Simulation summary

## In2PdRh [P4/mmm], initially P4/mmm, polymorph 1
HSE06 results
density of electronic states g(E) within roughly 0.4 eV on either side of the Fermi level: 0.338 states/eV per atom

## PbPtSr [P2_13]
LAK results
density of electronic states g(E) within roughly 0.4 eV on either side of the Fermi level: 0.456 states/eV per atom

## ordered TiW0.5Mo0.5S4 [Imm2]
LDA results
density of electronic states g(E) within roughly 0.4 eV on either side of the Fermi level: 0.278 states/eV per atom

## Sc5Ge3 [P63/mcm], -1.5% biaxial strain in the (0001) plane
MS0 results
remark: doubtful: the average over energy may be far from the value at the Fermi level itself, and can even change the other way
density of electronic states g(E) within roughly 0.4 eV on either side of the Fermi level: 0.531 states/eV per atom

## Cu4P2Sc [P4_2/mnm]
LDA results
density of electronic states g(E) within roughly 0.4 eV on either side of the Fermi level: 0.286 states/eV per atom

## MoRu2Ti3 [P-3m1]
BEEF-vdW results
density of electronic states g(E) within roughly 0.4 eV on either side of the Fermi level: 0.795 states/eV per atom

## Rh3Ni3Ru2Al8 [P4mm]
r2SCAN+rVV10 results
density of electronic states g(E) within roughly 0.4 eV on either side of the Fermi level: 0.287 states/eV per atom
energy difference ΔE with respect to the P4/mmm arrangement having 50% dissimilar-atom pairs: -7.554 meV/atom

## Ru2CuAl6 [C2/c], -1.5% uniaxial strain along [010]
HSE06 results
remark: doubtful: the cells may differ in a second way, such as a distortion that only some of them made, so their differences needn't come from the stated change
density of electronic states g(E) within roughly 0.4 eV on either side of the Fermi level: 0.352 states/eV per atom
strain energy: -2.071 meV/atom
uniaxial stress (tension positive): 2.150 GPa

## CoMgMnPt [P-42m]
HSE06 results
density of electronic states g(E) within roughly 0.4 eV on either side of the Fermi level: 0.384 states/eV per atom
spin polarization near the Fermi level: -35.60 %
largest on-site spin moment: 4.255 μ_B

## Al5Ga3N7P [P3m1]
MS1 results
density of electronic states g(E) within roughly 0.4 eV on either side of the Fermi level: 0.052 states/eV per atom

## Br2Cl2CrRb2 [I4/mmm], spins antiparallel between neighbouring (101) planes
PBEsol results
density of electronic states g(E) within roughly 0.4 eV on either side of the Fermi level: 0.247 states/eV per atom
largest on-site spin moment: 3.556 μ_B
E − E(FM start): 130.7 meV per Cr atom

## Ir2CoPt [P4mm], spins up-up-down-down
r2SCAN results
density of electronic states g(E) within roughly 0.4 eV on either side of the Fermi level: 1.021 states/eV per atom
largest on-site spin moment: 1.969 μ_B

## TiMo3S6Te2 [P3m1], +0.8% biaxial strain in the (0001) plane
BEEF-vdW results
density of electronic states g(E) within roughly 0.4 eV on either side of the Fermi level: 0.275 states/eV per atom
strain energy: 1.432 meV/atom
mean biaxial stress (tension positive): 1.483 GPa

## CuGa2MnPd4 [P4/mmm], under 1.5 GPa pressure
r2SCAN results
density of electronic states g(E) within roughly 0.4 eV on either side of the Fermi level: 0.350 states/eV per atom
largest on-site spin moment: 3.941 μ_B

## Co6Ge6Hf [P6/mmm]
r2SCAN results
density of electronic states g(E) within roughly 0.4 eV on either side of the Fermi level: 0.567 states/eV per atom

## ordered Al1.25Ga0.75NAs [R3m]
r2SCAN results
density of electronic states g(E) within roughly 0.4 eV on either side of the Fermi level: 0.074 states/eV per atom